DFT results

DFT-PBEsol predicts that PtMn2W [P4/mmm, #123] (+1.6% uniaxial strain along [110]) has a net spin moment of 0.5 Bohr magnetons per atom. r2SCAN+rVV10 gives V4GePN2 [P-6m2, #187] a mean atomic volume of 11 Å³ per atom. rVV10 gives As4Se3SCl4 [Cm, #8] a bulk elastic modulus of 27 GPa. DFT (r2SCAN) predicts that ZnAl2Te4 [P-42m] has an average lattice thermal conductivity at 300 K of 7.821 W/m-K, a κ_lat ⊥ c at 300 K of 8.605 W/m-K, a c-axis phonon thermal conductivity κph at T = 300 K of 6.252 W/m-K and a lattice thermal conductivity (κxx + κyy + κzz)/3 at 300 K with one isotope per element of 8.154 W/m-K. MACE-MPA-0 (machine-learned potential) gives Pb4Hg2S3Se3 [C2/m] (remark: without LO-TO splitting) a highest-frequency Γ mode without LO–TO splitting of 187 1/cm. PBEsol+DMFT gives AlPt2TiCa [I-4m2, #119] a largest paramagnetic-state d-shell local moment at long times of 0.250 μB, a largest instantaneous d-shell magnetic moment of 1.616 μB and a quasiparticle mass enhancement 1/Z of 1.116. DFT-PBEsol gives Pt2Zr3 [P-3m1, #164] a min. optical phonon freq. at Γ (imag. as negative) of 55.54 1/cm. rVV10 predicts that ReNb2ZrS8 [P3m1, #156] (-0.8% biaxial strain in the (0001) plane) has a mean atomic volume of 20 Å³ per atom. rMS-RPBEl gives Ru6CrTi [P4/mmm, #123] a formation energy of 0.0 eV/atom. DFT (LDA) predicts that Mn3Ge [I4/mmm] (-1% biaxial strain in the (100) plane) (remark: not the ground state) has an electronic DOS in a window of about ±0.2 eV centered on the Fermi energy of 1.123 states/eV per atom, an average band velocity magnitude at EF of 2.153 10⁵ m/s, a spin polarization ratio near the Fermi energy of 7.87 % and a maximum site-projected spin moment of 1.450 μB. In experiments on unstrained Mn3Ge (D0_22, I4/mmm), the ordered moment is 3.3 μB (for Mn, 298 K, composition Mn3.4Ge, site I, alternative solution). DFT-PBEsol predicts that GaSbO4 [F-43m] has a low-frequency dielectric constant of 7. DFT-PBEsol predicts that GaAuS2 [I-42d, #122] has a formation energy of -0.4 eV/atom.